{"compound": "the reaction CH2CCHC(CH2)O* → CH2CCHCCH2* + O* on Si-terminated PtSi(011) (axes b < a < c)", "method": "harmonic transition-state theory on RPBE//rev-vdW-DF2", "remark": "the surface itself rearranges", "log10 of the reverse rate coefficient in s⁻¹ per surface site at 300 °C, for unit coverages of the reacting species": 3.6}
{"compound": "transformation of surface-bound Mo(NH)Br3 into surface-bound Mo(HBr)NBr2 on the Mo/N-terminated (001) facet of β-phase Mo2N", "method": "harmonic transition-state theory on RPBE//rev-vdW-DF2", "remark": "a bond is so stretched that an adsorbate may be little more than its pieces; the program warned about an electronic state", "common logarithm of the rate constant of the back reaction in s⁻¹ at 300 °C": 11.6}
{"compound": "surface step SiH3OC(CH3)(CHC(CH3)(O))* → SiH2OC(CH3)(CHC(CH3)(O))* + H* on the Ru(10-15) surface", "method": "harmonic transition-state theory on r2SCAN+rVV10//rev-vdW-DF2", "remark": "the same calculation in rev-vdW-DF2 missed its lab check on barriers; it probably has a faster way to split; no saddle, as the path falls straight to the products; a reactant or product has no intact minimum", "log10 of the reverse rate coefficient in s⁻¹ per surface site at 300 °C, for unit coverages of the reacting species": -21.6}
{"compound": "the reaction MoO2I* → MoOI* + O* on Mo(110)", "method": "harmonic transition-state theory on r2SCAN+rVV10//rev-vdW-DF2", "remark": "the same calculation in rev-vdW-DF2 missed its lab check on barriers; the saddle has no imaginary mode on a rigid slab; an earlier saddle may be higher", "log10 of the reverse rate coefficient in s⁻¹ per surface site at 300 °C, for unit coverages of the reacting species": 6.1}
{"compound": "reaction Co(acac)* + H* → Co* + Hacac* on Al/Co-terminated CoAl(110)", "system": "Hacac: acetylacetone (enol), acac: acetylacetonate", "method": "harmonic transition-state theory on RPBE//rev-vdW-DF2", "remark": "may include the slab's own magnetism; the program warned about an electronic state; only an estimate, as no saddle converged", "log10 of the reverse rate coefficient in s⁻¹ per surface site at 300 °C, for unit coverages of the reacting species": 10.7}
{"compound": "H-transfer step from adsorbed AlHCl2 to the Ir(111) surface, AlHCl2* → AlCl2* + H*", "method": "harmonic transition-state theory on r2SCAN+rVV10//rev-vdW-DF2", "remark": "the same calculation in rev-vdW-DF2 missed its lab check on barriers", "log10 of the reverse rate coefficient in s⁻¹ per surface site at 300 °C, for unit coverages of the reacting species": 12.6, "log₁₀ of the surface reaction probability per collision from the gas phase at 300 °C": 0.0}
{"compound": "the reaction SiCl4* → SiCl3* + Cl* on Si-terminated tetragonal MoSi2(112)", "method": "harmonic transition-state theory on RPBE//rev-vdW-DF2", "log10 of the reverse rate coefficient in s⁻¹ per surface site at 300 °C, for unit coverages of the reacting species": -9.3, "log₁₀ of the surface reaction probability per collision from the gas phase at 300 °C": -15.4}
{"compound": "CH3OH* + F* -> CH3O* + HF* on Rh (111)", "method": "harmonic transition-state theory on RPBE//rev-vdW-DF2", "log10 of the reverse rate coefficient in s⁻¹ per surface site at 300 °C, for unit coverages of the reacting species": 10.6}
{"compound": "surface reaction WOF4* + Si* → WOF3* + SiF* on the Si-terminated (112) surface of tetragonal WSi2", "method": "harmonic transition-state theory on RPBE//rev-vdW-DF2", "remark": "the surface itself rearranges", "log10 of the reverse rate coefficient in s⁻¹ per surface site at 300 °C, for unit coverages of the reacting species": -1.5}
{"compound": "reaction Nb(Cp)* + H* → Nb* + CpH* on Si-terminated NbSi2(10-12)", "method": "harmonic transition-state theory on optB88-vdW//rev-vdW-DF2", "remark": "the same calculation in rev-vdW-DF2 missed its lab check on barriers; the surface itself rearranges; the saddle has no imaginary mode on a rigid slab; the saddle is only one stage's, and another may be higher; the barrier may be too low, as DFT didn't follow the whole path; DFT didn't follow the whole path", "log10 of the reverse rate coefficient in s⁻¹ per surface site at 300 °C, for unit coverages of the reacting species": -0.3}
{"compound": "the reaction AlH(CH3)2F* + TiF3* → Al(CH3)2F* + TiHF3* on Al-terminated Al3Ti(110)", "method": "harmonic transition-state theory on r2SCAN+rVV10//rev-vdW-DF2", "remark": "the same calculation in rev-vdW-DF2 missed its lab check on barriers", "log10 of the reverse rate coefficient in s⁻¹ per surface site at 300 °C, for unit coverages of the reacting species": 5.1}
{"compound": "elementary step Ti(NH3)Br4* → Ti(NH3)Br3* + Br* at the N/Ti-terminated (100) surface of TiN", "method": "harmonic transition-state theory on rev-vdW-DF2", "remark": "this method missed its lab check on barriers; a lower minimum than the products' lies just after the saddle", "log10 of the reverse rate coefficient in s⁻¹ per surface site at 300 °C, for unit coverages of the reacting species": 10.2}